Computed values

Q: What does HISS give for the AgLaOSe(100) surface (space group P4/nmm, No. 129) (film thickness 10.2 Å)?
A: The calculated band-gap energy is 1.91 eV.

Q: What does PBEsol+D3 give for AlBa2CaGaP4 (space group Cm, No. 8) (remark: doubtful: it includes the strain energy of another functional's geometry)?
A: The formation energy referenced to the C2/m phases of Ba2CaAl2P4 and Ba2CaGa2P4 is 0.749 meV/atom.

Q: What does PET-OMAD-S (machine-learned potential) give for a neutral Pd-on-Sc antisite (8-fold site) in Sc4Pd2CuGa (space group R-3m) (32-atom cell, from the pure elements)?
A: The formation enthalpy is 0.37 eV.

Task: estimate the GAM result for a neutral vacant barium site in BaCoO5Ru (space group C2/c, No. 15) (supercell of 32 atoms) (remark: doubtful: the moment doesn't fit the electron count, so bands are partly filled on this k-mesh).
Answer: calculated energy of the lowest unoccupied state relative to the highest occupied state 0.000 eV

Task: estimate the rMS-RPBEl result for a hafnium atom occupying a titanium lattice site (site 1 of 2) in D024 Pd3Ti (space group P6_3/mmc, No. 194) (1 of 12 replaced) (remark: doubtful: it includes the strain energy of another functional's geometry).
Answer: energy of substitution -0.74 eV

Q: What does HISS give for the (0001) surface of Co2Sn3 (space group P63/mmc) (18.9 Å film)?
A: The work function is 4.38 eV.

Q: What does r2SCAN meta-GGA give for a gallium atom occupying a magnesium lattice site in H5MgRb3 (space group I4/mcm, No. 140) (1 of 4 replaced)?
A: The cell parameter a is 7.932 Å, the lattice parameter c is 12.22 Å, the average bond length at the dopant site (4 nearest neighbors) is 1.602 Å and the ΔV_atom/V_atom is 0.538 %.

Task: estimate the r2SCAN meta-GGA result for Na2MoCl4F2 (space group C2/m).
Answer: average nearest-neighbor distance for fluorine atoms 1.970 Å and average nearest-neighbor distance for chlorine atoms 2.386 Å

Q: What does r2SCAN meta-GGA give for a chromium atom occupying a molybdenum lattice site in MoTa3W3 (space group R3m, No. 160) (1 of 4 replaced)?
A: The density of states within about 0.4 eV of the Fermi energy is 0.606 states/eV per atom.

Q: What does HISS give for the (001) surface of ScFe4Si2 (space group P42/mnm) (9.3 Å film) (remark: doubtful: it includes the strain energy of another functional's geometry)?
A: The surface energy σ is 1.47 J/m2.

Task: estimate the OFR2 result for MgS3Zn2 (space group Imm2, No. 44).
Answer: calculated band-gap energy 2.55 eV

Q: What does r2SCAN+D4 give for the (11-20) surface of CsO3Br (space group R3m) (9.7 Å film)?
A: The electron affinity is 2.14 eV.

Q: What does r2SCAN meta-GGA give for the CNbV(010) surface (space group Pnma, No. 62) (film thickness 8.9 Å)?
A: The mean nearest-neighbour (NN) spacing is 2.039 Å, the film thickness (nucleus to nucleus) is 7.442 Å and the minimum atomic pair distance r_min is 1.965 Å.

Q: What does LDA (VWN) give for V2FeS4 (space group C2/m)?
A: The total magnetic moment per atom is 0.35 μ_B/atom.

Task: estimate the r2SCAN+D3(BJ) result for the (100) surface of In3Ga2As5 (space group C2) (9.4 Å film) (remark: doubtful: the cells may differ in a second way, such as a distortion that only some of them made, so their differences needn't come from the stated change).
Answer: calculated direct gap Eg,dir 1.152 eV

Q: What does WC give for Ga4O7Sr (space group C2/c, No. 15) (remark: doubtful: it includes the strain energy of another functional's geometry)?
A: The E_form is -2.10 eV per atom.